| compound | space group | case | functional | remark | computed band gap [eV] | experiment |
|---|---|---|---|---|---|---|
| Ga1 O5 Sr1 Ta1 | C2/c, no. 15 | uniaxial [010] strain of +1.5% | BEEF-vdW | - | 3.65 | - |
| Cs1 Ge1 S5 Ta1 | P-1, no. 2 | +3.6% biaxial strain parallel to (001) | PBE0 | - | 2.76 | unstrained Cs1 Ge1 S5 Ta1 (triclinic): band gap 1.99 eV |
| TaNb2MoC4 | P1 | P1 order | HSE | - | 0.00 | - |
| Gd1 Na1 Se2 | R-3m, no. 166 | - | r²SCAN | - | 1.95 | - |
| LaMgPO | R-3m | - | WC | - | 1.88 | - |
| AuCl3 | P21/c | at 8 GPa | GW (G0W0 from r²SCAN) | - | 2.49 | - |
| NbCrN | P4/nmm | - | AM05 | - | 0.00 | - |
| P1 S4 Sc1 | P-1, no. 2 | - | HSE06+D3(BJ) | - | 2.77 | - |
| Fe1 Ru5 Sn6 | C2/m, no. 12 | - | HISS | - | 0.00 | - |
| Pt3 Se5 Te3 Zr1 | P3m1, no. 156 | - | HSEsol | - | 0.00 | - |
| Ga2 Sb2 Se3 Te3 | Imm2, no. 44 | using the Sc2Sb2Se3Te3 cell parameters | HSE | - | 0.00 | - |
| Ba1 Nb3 O8 | P2_1/m, no. 11 | using the BaV3O8 cell parameters | GGA-PBEsol | doubtful: a control may not isolate what it is meant to, or may not be quite as described | 0.00 | - |
| NbS | P-6m2 | +2.25% biaxial strain in the (0001) plane | GGA-PBEsol | - | 0.00 | - |
| Cr6 Mo1 Nb1 | P4/mmm, no. 123 | strained +3.38% in shear between [100] and [001] | GGA-PBEsol | - | 0.00 | - |
| Mn1 S6 Y2 Zr1 | R3, no. 146 | parallel spin alignment | HSE | - | 2.29 | - |
| C1 Ge2 Si11 | Imm2, no. 44 | under an applied pressure of 12 GPa | GGA-PBEsol | - | 0.00 | - |
| γ-TiCu | P4/nmm | +1.5% shear strain between [110] and [001] | HSE | - | 0.00 | - |
| Ag3 La1 Zr2 | P4/mmm, no. 123 | - | r²SCAN+rVV10 | - | 0.00 | - |
| Ba2 Cu1 Li1 Sb2 | P-6m2, no. 187 | - | optB88-vdW | - | 0.43 | - |
| Fe1 Pd1 Zr2 | P4/mmm, no. 123 | parallel spin alignment | HSE | - | 0.00 | - |
| Fe1 O6 Ru1 Sr1 | P-31c, no. 163 | - | GGA-PBEsol | doubtful: a reported test of magnetic order or of stability may not show what is said of it | 0.00 | - |
| In3 O7 V1 | R3m, no. 160 | - | TM | - | 2.66 | - |
| Pb3 S1 Sn3 Te5 | Cm, no. 8 | -2.4% biaxial strain parallel to (001) | HSE | - | 0.45 | - |
| Co4 P1 Si3 Y2 | P4mm, no. 99 | uniaxial [110] strain of -2% | PBEsol+DMFT | - | 0.00 | - |